At the r2SCAN+rVV10 level, a free-standing (-101) film of 8 cation layers cut from monoclinic (P21/c) ZrO2 (with 1 × (O replaced by 2 Cl) on each face per 35 Å² cell) (remark: not checked against measurements) shows a layer-averaged cation Bader charge (cation layer 1 from the surface, mean of top and bottom) of 2.60 e, a layer-averaged cation Bader charge (cation layer 2 from the surface, mean of top and bottom) of 2.68 e, a layer-averaged cation Bader charge (cation layer 3 from the surface, mean of top and bottom) of 2.67 e and a layer-averaged cation Bader charge (cation layer 4 from the surface, mean of top and bottom) of 2.67 e.
According to r2SCAN+rVV10, an unsupported (100) nanosheet comprising 8 cationic layers of antipolar Pbca-Hf0.5Zr0.5O2 (indexed on a 10.0 × 5.2 × 5.1 Å cell, Hf and Zr in alternate planes, bare) (remark: not checked against measurements) has a layer-averaged cation Bader charge (cation layer 1 from the surface, mean of top and bottom) of 2.58 e, a layer-averaged cation Bader charge (cation layer 2 from the surface, mean of top and bottom) of 2.66 e, a layer-averaged cation Bader charge (cation layer 3 from the surface, mean of top and bottom) of 2.67 e and a layer-averaged cation Bader charge (cation layer 4 from the surface, mean of top and bottom) of 2.67 e.
According to r2SCAN+rVV10, a Pca2_1 HfO2 (111) slab in vacuum (5 cation layers) (polar axis c, with 1 HCl taken up on each face per 45 Å² cell) (remark: not checked against measurements) has an avg. cation Bader charge, cation layer no. 1 from positive polar face of 2.65 e, an avg. cation Bader charge, cation layer no. 2 from positive polar face of 2.67 e, an avg. cation Bader charge, cation layer no. 3 from positive polar face of 2.66 e, an avg. cation Bader charge, cation layer no. 4 from positive polar face of 2.67 e and an avg. cation Bader charge, cation layer no. 5 from positive polar face of 2.65 e.